When the reaction Hf(NH2)I4* → Hf(NH)I4* + H* on Hf/N-terminated HfN(100) is calculated with RPBE//rev-vdW-DF2 (remark: the program warned about an electronic state), the E_TS − E_IS, with the adsorbed reactant as initial state is 1.37 eV. We ran DFT-LDA on wurtzite-structure AlN with 8.33% of its cation sites occupied by In ((0001) film at 0% biaxial strain, one quasi-random Al44In4N48 cell) (remark: the same calculation in r2SCAN+rVV10 missed its lab check) and found that its ordinary component of the high-frequency dielectric tensor, E ⊥ c is 4.66 and its high-frequency dielectric constant parallel to the c axis is 4.88. When YAl2Si2 in P-3m1, trigonal (r2SCAN structure) is calculated with r2SCAN + Boltzmann transport with a constant mean free path (remark: this method missed its lab check; so anisotropic that a polycrystal's value can lie far from the mean), the apparent carrier concentration from the magnitude of the mean Hall coefficient at 295 K is 1.05 ×10²² cm⁻³ and the ratio of Hall mobility to mean free path (in nm) at 295 K is 3.37 cm² V⁻¹ s⁻¹. We ran transition-state theory on r2SCAN-D4//ωB97M-V with Lindemann falloff on the gas-phase reaction CH3NC(CH3)NCO → CH3NCCH2 + NHCO (remark: the same calculation in ωB97M-V missed its lab check on main-group rates) and found that its log10 of the rate coefficient in s⁻¹ at 300 °C with N2 as bath gas at 100 Pa is -1.8. We ran r2SCAN meta-GGA on a Ga atom (bonded to 4 O; 3.48 Å from the defect) at an O vacancy (charge +2; the missing O was bonded to 2 In and 1 Ga; nearest metals Ga at 1.7 Å, In at 2.5 Å, In at 2.7 Å, Zn at 3.1 Å and In at 3.4 Å) in low-density non-crystalline InGaZnO4 (mass density 4.75 g/cm³) (remark: not checked against measurements; a learned potential made the glass; without the cell's charged background, about 0.2 eV higher per unit of positive charge; with the core hole its sign may differ) and found that its initial-state gallium 1s core-electron binding energy minus its mean value in the film without defects is -0.10 eV and its initial-state Ga 1s core-level binding energy shift relative to the same atom in the defect-free structure is 0.12 eV. We ran BEEF-vdW on rev-vdW-DF2 geometries on an ordered monolayer of the carboxylic acid C13H26O2 (R-COOH → RCOO* + ½ H2, R = dodecyl) on clean (100) facet of TiN (3.2 molecules per nm², 2 per cell) (remark: this kind of calculation missed its lab check; such changes were mostly too negative) and found that its WF shift vs. uncoated substrate is 0.31 eV. We ran r2SCAN-D4//ωB97X-D3(BJ) on the gas-phase ion-pair formation e⁻ + InMe(acac) → In(acac)⁺ + CH3⁻ + e⁻ (acac: acetylacetonato) (remark: not checked against measurements) and found that its thermodynamic threshold energy at 0 K is 8.70 eV. When MoOF4 adsorbed on amorphous TiO2 with 4.1×10¹⁴ OH/cm² (1.46 nm² cell) is calculated with transition-state theory on rev-vdW-DF2//r2SCAN+rVV10 (remark: not checked against measurements; one patch of a glass that a learned potential made), the Arrhenius E_a for molecular desorption at 250 °C is 1.01 eV, the log10 of the molecular desorption rate constant in s⁻¹ at 150 °C is 6.1, the log10 of the molecular desorption rate constant in s⁻¹ at 250 °C is 8.4, the log10 of the molecular desorption rate constant in s⁻¹ at 350 °C is 10.0 and the log10 of the molecular desorption rate constant in s⁻¹ at 450 °C is 11.0. We ran harmonic transition-state theory on rev-vdW-DF2 on CH3CNHCH3(ads) → CH3CNHCH2(ads) + H(ads) on the Rh(111) surface (remark: this method missed its lab check on barriers) and found that its log10 of the forward rate constant in s⁻¹ at 200 °C is 5.3, its log10 of the forward rate constant in s⁻¹ at 300 °C is 6.6, its log10 of the forward rate constant in s⁻¹ at 400 °C is 7.5 and its log10 of the site-normalized backward rate constant in s⁻¹ at unit coverages, 300 °C is 5.9. When a C atom (bonded to 3 H and N; one of 6 alike) of intact adsorbed ZrCp(NMe2)3 on hydroxylated (-111) surface of monoclinic HfO2 with 2.3 terminal and 2.3 bridging OH groups per nm² (coverage 0.76 per nm²) is calculated with r2SCAN on r2SCAN+rVV10 geometries, the Bader effective charge of carbon in the ground state is 0.37 e, the Bader charge of C with the core hole (hole charge included) is -0.72 e, the adsorbate Bader electron gain in the core-hole state (overstates charge transfer) is 0.09 and the range of initial-state C 1s core-level shifts among like atoms (max − min) is 0.65 eV. When a T-phase (P42/nmc) ZrO2 (101) film with 8 layers of metal ions and vacuum on both sides (indexed on a 3.6 × 3.6 × 5.2 Å cell, with 4 × (O replaced by 2 F) on each face per 45 Å² cell) is calculated with PBEsol on r2SCAN+rVV10 geometries (remark: not checked against measurements; it may have no barrier to the lower form; only metastable), the γ_surf (mean of both faces, relative to the crystal and free HF and H2O at 0 K) is -0.86 J/m², the total energy referenced to the monoclinic (P21/c) bulk crystal and isolated HF and H2O at T = 0 K is -74.5 meV per cation, the energy of the exchange reaction between the bare film and HF, evolving H2O, per O replaced by 2 F (negative if exothermic) is -1.458 eV and the absolute difference in E_vac between the top and bottom surfaces is 0.01 eV. When Nb2AlC MAX phase in P63/mmc, hexagonal (averaged over orientations, single crystal with fully diffuse surfaces) is calculated with PBEsol + a Boltzmann size-effect model (remark: not checked against measurements; its bulk resistivity comes from a calculation that missed its lab check), the line resistivity at 295 K (5 nm CD, aspect ratio 1) is 68.5 uOhm cm, the line resistivity at 295 K (10 nm CD, aspect ratio 1) is 46.7 uOhm cm, the line resistivity at 295 K (20 nm CD, aspect ratio 1) is 35.8 uOhm cm and the line resistivity at 295 K (50 nm CD, aspect ratio 1) is 29.4 uOhm cm. We ran ωB97M-V without VV10//ωB97X-D3(BJ) on gaseous WCl3Br (name: bromotrichlorotungsten) and found that its permanent electric dipole moment is 0.02 D. When a surface Ge atom (bonded to H and 3 Ge; level with the surface's top heavy atom; one of 12 alike) of Ge(110), with one H on each top Ge atom is calculated with r2SCAN ΔSCF on r2SCAN+rVV10 geometries (remark: a 3p hole stands in for the 3d one), the Ge 3d5/2 CEBE (vs. vacuum, calibrated to one measured line) is 33.89 eV, the Ge 3d5/2 core-level shift with respect to the substrate line is 0.23 eV, the Ge 3d5/2 CLS in the initial-state approximation, relative to the substrate peak is -0.02 eV and the Ge 3d5/2 final-state shift vs. the substrate line is 0.25 eV. When interstitial O at the Σ9 (114)[1-10] symmetric tilt grain boundary in bcc Mo (one O atom per 0.21 nm² of boundary, pulled along its normal at 0 K with the lateral lattice held, 36-site bicrystal 4.5 Å across at its narrowest with boundaries 14 Å apart) is calculated with RPBE (remark: not checked against measurements; a rearranged structure's, as its atoms slid first; usually a few % past an instability), the ideal tensile strength (maximum normal stress) is 19.9 GPa. We ran ωB97M-V//ωB97X-D3(BJ) on HfCl2(NCO)⁺ formation from gas-phase HfCl3(NCO) (e⁻ + HfCl3(NCO) → HfCl2(NCO)⁺ + Cl + 2e⁻) (remark: not checked against measurements) and found that its thermodynamic threshold energy at 0 K is 12.83 eV. We ran ωB97X-D3(BJ) on gaseous Ti(NMe2) (name: (dimethylamido)titanium) (remark: a ground state's spin is unsure) and found that its d(Ti–N) is 1.924 Å. We ran DFT (PBEsol) on Gd-doped polar orthorhombic Hf0.5Zr0.5O2 (Pca2₁) with Gd on 6.25% of cation sites and charge-compensating vacancies on 1.56% of O sites ((001) film at 0% biaxial strain, one quasi-random Hf15Zr15Gd2O63 cell, single domain, axis 1 the long one and 3 along the polarization as counted from fluorite) (remark: not checked against measurements) and found that its substrate-clamped piezoelectric constant d33,f in the out-of-plane direction is -3.91 pm/V. When Si-O bond breaking by H3PO4(aq) plus H3O⁺(aq) in SiO2 modeled as a Si(OH)2F-OSiH3 cluster (3 further explicit waters, etchant at 1 mol/L, its parts already together, associative path) is calculated with ωB97M-V/SMD//B3LYP-D4 (remark: this method missed its lab check), the electronic energy change on forming the reactant complex from the isolated reactants is -51.0 kJ/mol, the electronic energy of TS1 (Si–O bond formation) relative to the isolated reactants is -32.6 kJ/mol, the ΔE_elec of the first intermediate (adduct) vs. separated reactants is -46.9 kJ/mol, the electronic energy of the second transition state (2 hydrogen transfers) with respect to the isolated reactants is -4.9 kJ/mol, the ΔE_el(separated reactants → adduct IM2) is -9.2 kJ/mol and the electronic energy of TS3 (Si-O bond cleavage) relative to the separated reactants is -11.3 kJ/mol. When the reaction [C2H3O2]* + Ru(tmm)(CO)3 → [C2H3O2]Ru(tmm)(CO)2* + CO (Ru(tmm)(CO)3 = tricarbonyl(trimethylenemethane)ruthenium) at a full inhibitor layer of acetic acid (bound by AcOH + NH2* → C2H3O2* + NH3; 4.3 per nm²) on amorphous Si3N4 with 4.3×10¹⁴ cm⁻² NH2 and 4.3×10¹⁴ cm⁻² NH (1.16 nm² cell) is calculated with optB88-vdW//r2SCAN+rVV10 (remark: not checked against measurements; its edge-sharing tetrahedra may be unusually reactive; one patch of a glass that a learned potential made; the slab has a lower form), the ΔE_r for forming the adsorbed products from the non-interacting reactants is 0.60 eV and the E(separated products) − E(separated reactants) is 0.77 eV. When the gas-phase dissociation GaMe2(NMe3)⁺ → GaMe(NMe3)⁺ + CH3 is calculated with ωB97M-V//ωB97X-D3(BJ) (remark: not checked against measurements), the reaction energy for dissociation at 0 K is 3.36 eV. When an O atom (neighbours Ga at 1.76 Å (which has 3 O), Ga at 1.79 Å (4 O); 2.21 Å from the defect) at an O vacancy holding one H (charge +1; as H on metal; the missing O was bonded to 3 Ga; nearest metals Ga at 1.7 Å, Ga at 1.8 Å, Ga at 2.2 Å, Ga at 3.5 Å and Ga at 3.5 Å) in a-Ga-Zn-O (cation ratio Ga:Zn = 5:1) is calculated with LAK on r2SCAN geometries (remark: such values missed their lab check; a learned potential made the glass; the sign means little, as η is near 1), the nuclear quadrupole coupling constant C_Q of ¹⁷O is -4.87 MHz and the asymmetry η_Q of the quadrupole coupling tensor is 0.92. We ran ωB97M-V/SMD//B3LYP-D4 on Si–Si bond cleavage in the silicon cluster model SiH3-SiH3 by OH⁻ in aqueous solution (3 further explicit waters, etchant at 1 mol/L, associative path) (remark: this method missed its lab check; the change with temperature is unreliable) and found that its overall free-energy barrier ΔG‡ (80 °C, largest climb from the reactants or any earlier minimum) is 60.4 kJ/mol and its log10 of the pseudo-first-order Eyring rate constant per bond in s⁻¹ at 80 °C and 1 mol/L etchant is 3.9. When silicon-doped HfO2 in the polar Pca2_1 phase, Si on 6.25% of cation sites ((001) film at -1% biaxial strain, one quasi-random Hf30Si2O64 cell, uniform polarization reversal through the tetragonal structure) is calculated with r2SCAN meta-GGA (remark: the same calculation in r2SCAN+rVV10 missed its lab check; the tetragonal structure is distorted; real films switch at far lower fields), the homogeneous-switching coercive field from the path's steepest slope, forward is 13.1 MV/cm and the intrinsic coercive field from the maximum slope of the switching path, backward is 20.2 MV/cm.